Calculations on GaPOSe3 in P1 with r²SCAN (remark: doubtful) yield an electron effective mass of 0.93 m_e.
Calculations on MnRh2Ga in Fm-3m (ε_[001] = +0.75%, uniaxial) with HSE06 yield a lowest optical phonon at the zone centre (negative if imaginary) of 187.3 cm⁻¹.
Calculations on RbLi2AsBr6 in R-3 with r²SCAN yield a hole mass (harmonic mean over directions) of 2.534 m_e.
With r2SCAN+SOC, we obtain for SrNi2As2 in P-3m1 a volume of 19.2 Å³/atom.